* MgZnS2 in Pmn21, (100) surface, 11.7 Å film: HSE03 ionization potential 6.81 eV